DFT results

ordered Ba₂Zn₀.₅Cd₀.₅ [Cmmm] | vdW-DF3-opt1 | mean density of states in a window of roughly ±0.2 eV centred on EF: 1.071 states/eV per atom
ordered Ta₁.₅Nb₂.₅Au [Amm2] | HSE06 | mean density of states in a window of roughly ±0.2 eV centred on EF: 0.711 states/eV per atom
Cu3Au-type PtCu₃, [110] axis strained uniaxially by +3% | GGA-PBEsol | mean density of states in a window of roughly ±0.2 eV centred on EF: 0.472 states/eV per atom | average vF: 5.636 10⁵ m/s | strain energy per atom: 5.269 meV per atom | tension-positive uniaxial stress: 4.361 GPa
Zr2CuZn [P4/mmm], on the lattice of Zr2AuZn | HSE12s | mean density of states in a window of roughly ±0.2 eV centred on EF: 0.840 states/eV per atom | average vF: 3.514 10⁵ m/s
LaAg2Pt3 [Cmmm], on the lattice of LaRh2Pt3 | HSEsol | mean density of states in a window of roughly ±0.2 eV centred on EF: 0.339 states/eV per atom
TiTaSi (titanium tantalum silicide) [P4/nmm] | optB88-vdW | mean density of states in a window of roughly ±0.2 eV centred on EF: 0.618 states/eV per atom
TaWMo₂N₄ (tantalum tungsten molybdenum nitride) [Amm2] | r²SCAN | mean density of states in a window of roughly ±0.2 eV centred on EF: 0.414 states/eV per atom
V2CuCS2 [P3m1] | TM (remark: doubtful: the cell isn't fully relaxed) | mean density of states in a window of roughly ±0.2 eV centred on EF: 0.446 states/eV per atom
ZrMoS4 [Pm], +1.5% biaxial strain in the (001) plane | LDA | mean density of states in a window of roughly ±0.2 eV centred on EF: 0.675 states/eV per atom | strain energy per atom: 5.749 meV per atom | mean in-plane stress σ∥ (positive = tensile): 3.205 GPa
Ni-Ag-Sn compound NiAg₄Sn [C2/m], fixed PdAg₄Sn cell | LDA | mean density of states in a window of roughly ±0.2 eV centred on EF: 0.441 states/eV per atom
D019 Fe3Ga [P63/mmc], +0.8% biaxial strain in the (10-10) plane | GGA-PBEsol | mean density of states in a window of roughly ±0.2 eV centred on EF: 0.745 states/eV per atom | spin polarization near the Fermi level: 4.81 % | largest local spin magnetic moment μ_spin: 2.211 μ_B | strain energy per atom: 1.191 meV per atom | mean in-plane stress σ∥ (positive = tensile): 2.270 GPa [measured: unstrained Fe3Ga (Fm-3m): ordered moment = 2.18 μB (for Fe, 298 K, site D)]
Zr₂Ti₂PbSb (zirconium titanium lead antimonide) [I4mm] | HSE12s | mean density of states in a window of roughly ±0.2 eV centred on EF: 0.644 states/eV per atom
TaRu₂Si (tantalum ruthenium silicide) [P4/mmm], fixed WRu₂Si cell | HSE06 | mean density of states in a window of roughly ±0.2 eV centred on EF: 0.544 states/eV per atom | average vF: 5.768 10⁵ m/s
RaPdI₆ (radium palladium iodide) [R-3m] | LAK | mean density of states in a window of roughly ±0.2 eV centred on EF: 0.218 states/eV per atom
Ca₂CuS₃ (calcium copper sulfide) [Immm] | r²SCAN | mean density of states in a window of roughly ±0.2 eV centred on EF: 0.111 states/eV per atom
γ-TiAl [P4/mmm] | optB88-vdW | mean density of states in a window of roughly ±0.2 eV centred on EF: 0.926 states/eV per atom | average vF: 3.589 10⁵ m/s
Ir2CdGa [P4/mmm] | LDA (VWN) | mean density of states in a window of roughly ±0.2 eV centred on EF: 0.322 states/eV per atom | average vF: 7.389 10⁵ m/s
TaNb₂B₆ (tantalum niobium boride) [R-3m] | GGA-PBEsol | mean density of states in a window of roughly ±0.2 eV centred on EF: 0.339 states/eV per atom | Hill shear modulus: 217.8 GPa | Hill-averaged Young's modulus: 528.7 GPa | c11: 624.4 GPa | c12: 127.5 GPa | c13: 201.3 GPa
BaN₂ (barium pernitride) [C2/c], fixed RaN₂ cell | HSE06 | mean density of states in a window of roughly ±0.2 eV centred on EF: 0.418 states/eV per atom
Ir-Rh-Zn compound Ir₂RhZn [Pmm2] | HSE06 | mean density of states in a window of roughly ±0.2 eV centred on EF: 0.643 states/eV per atom | average vF: 4.307 10⁵ m/s
Mg-Al compound MgAl₈ [I4/mmm] | N12 (remark: doubtful) | mean density of states in a window of roughly ±0.2 eV centred on EF: 0.361 states/eV per atom
Ta-Au compound TaAu₃ [P4/mmm] | WC | mean density of states in a window of roughly ±0.2 eV centred on EF: 0.543 states/eV per atom | average vF: 6.539 10⁵ m/s
Al₅N₂As₃ [Imm2] | LAK | mean density of states in a window of roughly ±0.2 eV centred on EF: 0.024 states/eV per atom
ZrWN₂ (zirconium tungsten nitride) [P-6m2] | vdW-DF3-opt1 | mean density of states in a window of roughly ±0.2 eV centred on EF: 0.397 states/eV per atom | average vF: 5.834 10⁵ m/s
TaB₂ (tantalum diboride) [Pmmn] | LDA | mean density of states in a window of roughly ±0.2 eV centred on EF: 0.501 states/eV per atom
Sr-Sc compound Sr₂Sc [R-3m] | LDA | mean density of states in a window of roughly ±0.2 eV centred on EF: 2.349 states/eV per atom | average vF: 1.262 10⁵ m/s
InSn2 [C2/m] | LDA | mean density of states in a window of roughly ±0.2 eV centred on EF: 0.495 states/eV per atom | average vF: 11.34 10⁵ m/s
TiTaSi₃C₅ [P3m1] | v2-sregTM | mean density of states in a window of roughly ±0.2 eV centred on EF: 0.399 states/eV per atom
Ag-Y-Ga-Sn compound AgYGaSn [Pmmm] | LDA | mean density of states in a window of roughly ±0.2 eV centred on EF: 0.385 states/eV per atom | average vF: 7.480 10⁵ m/s
Sr-Ni-Mn-Zn compound SrNiMnZn [R3m] | r²SCAN+rVV10 | mean density of states in a window of roughly ±0.2 eV centred on EF: 0.637 states/eV per atom | average vF: 3.720 10⁵ m/s | spin polarization near the Fermi level: -39.92 % | largest local spin magnetic moment μ_spin: 3.936 μ_B
NiAs-type TiAs [P63/mmc], +3% shear strain between [11-20] and [1-100] | LAK | mean density of states in a window of roughly ±0.2 eV centred on EF: 0.761 states/eV per atom | average vF: 3.156 10⁵ m/s | strain energy per atom: 2.885 meV per atom | σ_shear: 1.715 GPa
Co-In compound CoIn₂ [P4/mmm] | MS1 | mean density of states in a window of roughly ±0.2 eV centred on EF: 0.598 states/eV per atom | average vF: 5.522 10⁵ m/s